Calculated properties

trigonal LaIrI (lanthanum iridium iodide) (No. 164) by r2SCAN+rVV10 => nearest-neighbour spacing d(Ir–Ir) 2.52 Å, nearest-neighbour bond length d(La–Ir) 3.14 Å, nearest-neighbour bond length d(La–I) 3.33 Å
tetragonal CaInSb (calcium indium antimonide) (No. 139) by r2SCAN+rVV10 => nearest-neighbour bond length d(Ca–Sb) 3.18 Å, nearest-neighbour spacing d(In–In) 3.21 Å
orthorhombic Pd2Te3 (palladium telluride) (No. 63) by r2SCAN+rVV10 => nearest-neighbour bond length d(Pd–Te) 2.61 Å
tetragonal Sc-Zr-In-Ga compound ScZrInGa (No. 99) by r²SCAN => nearest-neighbour bond length d(Sc–Ga) 2.91 Å, nearest-neighbour bond length d(Zr–Ga) 2.94 Å, nearest-neighbour spacing d(In–In) 3.09 Å